DFT results

With r²SCAN+U, we obtain for Ga3CoNa3O8 (space group R-3m, rhombohedral) a magnetic moment of 0.07 μB/atom.

With r²SCAN+rVV10, we obtain for MnRb2SiTe4 (space group I-42m, tetragonal) a magnetic moment of 0.00 μB/atom.

Calculations on AlTi2Zr (space group Amm2, orthorhombic) with DFT (r2SCAN) yield a magnetic moment of 0.00 μB/atom.

With r²SCAN+U, we obtain for CoCu3Cs2F12 (space group C2/m, monoclinic) a magnetic moment of 0.11 μB/atom.

Calculations on LiNiPO4 (space group Pnma) with r²SCAN+U yield a magnetic moment of 0.00 μB/atom.

Calculations on Ir2GdSi2 (space group P4/nmm, tetragonal) with DFT (r2SCAN) yield a magnetic moment of 0.00 μB/atom.

Calculations on Sn2Fe10NiBa2O22 (space group P-3m1, trigonal) with r²SCAN+U yield a magnetic moment of 0.32 μB/atom.

With DFT (r2SCAN), we obtain for Ga3Co2Ca (space group Cmcm, orthorhombic) a magnetic moment of 0.00 μB/atom.

Calculations on VAgCs2Cl6 (space group C2/m, monoclinic) with r²SCAN+U+rVV10 yield a magnetic moment of 0.00 μB/atom.

Calculations on Ag3CuLa3 (space group Imm2, orthorhombic) with DFT (r2SCAN) yield a magnetic moment of 0.09 μB/atom.

With DFT (r2SCAN), we obtain for In3Zn2Ba8 (space group P2/m, monoclinic) a magnetic moment of 0.00 μB/atom.

With DFT (r2SCAN), we obtain for GaPt6Mn5 (space group Immm, orthorhombic) a magnetic moment of 0.36 μB/atom.

Calculations on FeMnS2 (space group P-4m2, tetragonal) with r²SCAN+rVV10 yield a magnetic moment of 0.25 μB/atom.

Calculations on Ti4CoSn (space group P4/mcc) with DFT (r2SCAN) yield a magnetic moment of 0.00 μB/atom.

Calculations on Pd2IrCr (space group P4/mmm, tetragonal) with DFT (r2SCAN) yield a magnetic moment of 0.00 μB/atom.

With r²SCAN+U+rVV10, we obtain for CrCs3Cl7 (space group P21/c, monoclinic) a magnetic moment of 0.18 μB/atom.